Calculated properties

r²SCAN gives Sn<sub>4</sub>PdIr<sub>3</sub>Mg<sub>2</sub> in #115 a colour CIELAB (L*) of 81, a colour CIELAB (a*) of -1, a colour CIELAB (b*) of 4 and a colour CIELAB (C*) of 4.
r²SCAN predicts that PtNi<sub>2</sub>Co in #119 has a colour CIELAB (L*) of 86, a colour CIELAB (a*) of -1, a colour CIELAB (b*) of 1 and a colour CIELAB (C*) of 2.
r²SCAN predicts that AlAgSc in #187 has a colour CIELAB (L*) of 77, a colour CIELAB (a*) of 4, a colour CIELAB (b*) of 7 and a colour CIELAB (C*) of 8.
r²SCAN predicts that Nb<sub>4</sub>C<sub>2</sub>AsP in #187 has a colour CIELAB (L*) of 77, a colour CIELAB (a*) of 1, a colour CIELAB (b*) of 5 and a colour CIELAB (C*) of 5.
r²SCAN gives Al<sub>2</sub>Mn<sub>2</sub>LaC in #123 a colour CIELAB (L*) of 75, a colour CIELAB (a*) of 3, a colour CIELAB (b*) of 1 and a colour CIELAB (C*) of 3.
r²SCAN predicts that AuGeAs<sub>2</sub> in #122 has a colour CIELAB (L*) of 68, a colour CIELAB (a*) of 2, a colour CIELAB (b*) of 3 and a colour CIELAB (C*) of 4.
r²SCAN gives SnPt<sub>2</sub>Tb in #194 a colour CIELAB (L*) of 71, a colour CIELAB (a*) of 8, a colour CIELAB (b*) of 9 and a colour CIELAB (C*) of 12.
r²SCAN gives Pt<sub>2</sub>ScY in #38 a colour CIELAB (L*) of 77, a colour CIELAB (a*) of -3, a colour CIELAB (b*) of 2 and a colour CIELAB (C*) of 4.
r²SCAN gives Ce2CmO6 in P-3m1 a colour CIELAB (L*) of 59, a colour CIELAB (a*) of 3, a colour CIELAB (b*) of -4 and a colour CIELAB (C*) of 5.
r²SCAN gives Fe7GaN2 in Fm-3m a colour CIELAB (L*) of 75, a colour CIELAB (a*) of -3, a colour CIELAB (b*) of 2 and a colour CIELAB (C*) of 4.
r²SCAN gives In<sub>3</sub>NiCa<sub>3</sub>Si<sub>2</sub> in #189 a colour CIELAB (L*) of 80, a colour CIELAB (a*) of -1, a colour CIELAB (b*) of 7 and a colour CIELAB (C*) of 7.
r²SCAN predicts that BaPd2InSb in P4/nmm has a colour CIELAB (L*) of 76, a colour CIELAB (a*) of 6, a colour CIELAB (b*) of 20 and a colour CIELAB (C*) of 21.
r²SCAN predicts that Al<sub>2</sub>Au<sub>3</sub>Sr in #63 has a colour CIELAB (L*) of 78, a colour CIELAB (a*) of -1, a colour CIELAB (b*) of 3 and a colour CIELAB (C*) of 4.
r²SCAN+rVV10 gives GeTaSe<sub>4</sub> in #12 a colour CIELAB (L*) of 68, a colour CIELAB (a*) of 1, a colour CIELAB (b*) of 3 and a colour CIELAB (C*) of 3.
r²SCAN gives Al<sub>2</sub>Cu<sub>2</sub>Ni<sub>2</sub>ZrHf in #115 a colour CIELAB (L*) of 70, a colour CIELAB (a*) of 6, a colour CIELAB (b*) of 0.00 and a colour CIELAB (C*) of 6.
r²SCAN gives Sc2ZrRh in Imm2 a colour CIELAB (L*) of 78, a colour CIELAB (a*) of -1, a colour CIELAB (b*) of 6 and a colour CIELAB (C*) of 6.